Computed values

slab of Ge(100)-(2×1) with one OH and one H bonded to every dimer, OH lining one side of the row and H the other, etch step (*Ge)2(*GeH)Ge(OH) + HF(g) + HF(g) → (*Ge)2(*GeH)GeF + HF(g) + H2O(g) (HF replacing OH, with a second HF as the proton's relay), at the Ge initially bonded to O at 1.80 Å and to Ge at 2.44, 2.45 and 2.52 Å, breaking its 1.80 Å bond, 1.28 nm² cell
functional: r2SCAN+rVV10
Ge-F distance at the transition state (a bond that the reaction forms): 1.91 Å
F-H distance at the transition state (a bond that the reaction forms): 0.96 Å
O-H distance at the transition state (a bond that the reaction forms): 0.98 Å
F-H bond length at the saddle point, shorter of two broken bonds: 1.52 Å
F-H distance at the TS (longer of the two bonds cleaved): 1.78 Å
scissile Ge–O bond length in the transition structure: 2.19 Å